formula; case; functional; remark; result
gas-phase reaction SiCl3(CH2CH2CH3) + SiH(NH2)3 → SiHCl2(CH2CH2CH3) + SiCl(NH2)3; "second reactant: a molecular model of a hydride on nitride; surface modeled: silicon nitride"; r2SCAN-D4//ωB97X-D3(BJ); not checked against measurements; reaction enthalpy at 298 K -18.1 kJ/mol
orthorhombic (oIII, Pca2_1) HfO2 with 3.12% of its oxygen sites left vacant without charge compensation; (111) film at -2% biaxial strain, Hf32O62 cell, uniform polarization reversal with the polar and spacer layers swapping roles; HSE06 on r2SCAN+rVV10 geometries; not checked against measurements; switching barrier 54.2 meV per formula unit
amorphous InGaO_x (In/Ga = 1/2); "O vacancy (charge +1; the missing O was bonded to 1 In and 2 Ga; nearest metals In at 1.9 Å, Ga at 1.9 Å, Ga at 2.3 Å, Ga at 3.1 Å and Ga at 3.7 Å)"; HSE06 on r2SCAN geometries; "not checked against measurements; a learned potential made the glass; this form is never the stable one in HSE06"; "standard deviation of the whole ESR pattern from In, Ga and H hyperfine splittings 246.0 mT; standard deviation of the whole ESR pattern from In, Ga and H hyperfine splittings (without the nucleus that adds most) 37.2 mT; participation ratio of the spin (as a share of a cell of about 180 atoms) 0.045"
amorphous indium gallium zinc oxide with an atomic ratio of In:Ga:Zn = 4:2:3; "O atom (neighbours Ga at 1.98 Å (which has 6 O), In at 2.06 Å (5 O), In at 2.09 Å (5 O); 3.71 Å from the defect) at an O vacancy holding one H (charge +1; as H on metal; the missing O was bonded to 1 In, 1 Ga and 2 Zn; nearest metals Zn at 1.9 Å, Zn at 2.0 Å, Ga at 2.9 Å, Ga at 3.0 Å and In at 3.7 Å)"; LAK ΔSCF on r2SCAN geometries; "not checked against measurements; a learned potential made the glass; includes a lasting rearrangement of the glass; without the cell's charged background, about 0.2 eV higher per unit of positive charge"; core-level O 1s binding-energy shift (relative to its element's mean in the defect-free film) -0.24 eV
gas-phase dissociation IrCp(PF3)⁻ → Ir(PF3)⁻ + Cp; -; ωB97M-V//ωB97X-D3(BJ); "not checked against measurements; a ground state's spin is unsure"; dissociation energy at 0 K 4.06 eV
[001] symmetric tilt boundary Σ17(410) in Al (fcc); -; RPBE; not checked against measurements; work of separation 1.36 J/m²
glassy Si2N2O; reaction Si-N + HF → Si-F + H-N of one molecule with one Si-N bond, for one typical Si–N bond of length 1.75 Å, Si bound to 1 O and 3 N, departing N bound to 3 Si, Si–N–Si angles of 87° and 134° to this bond; rev-vdW-DF2 on r2SCAN+rVV10 geometries; "not checked against measurements; a learned potential made the glass"; energy of the molecule beside the bond before it reacts (relative to the free gas and the empty glass) -0.52 eV
O⁻ formation from gaseous BiOF by electron-induced ion-pair dissociation, leaving BiF⁺; -; B2GP-PLYP-D3(BJ)//ωB97X-D3(BJ); not checked against measurements; thermochemical threshold energy at 0 K 10.69 eV